orthorhombic β-lithium metaaluminate was studied in r2SCAN, where its compression modulus equals 100 GPa.

LaGaTe$_{2}$ (P2$_{1}$/m) was studied in a photovoltaic cell's simulation (drift-diffusion, with HSE06's gap and AMSET on r2SCAN's bands), where its power conversion efficiency under 405 nm laser illumination equals 29.1 %, its fill factor (FF) under a 405 nm laser equals 84 %, its J$_{sc}$/P$_{in}$ (405 nm laser) equals 327 mA/W and its V$_{oc}$ under 405 nm laser irradiation equals 1.06 V.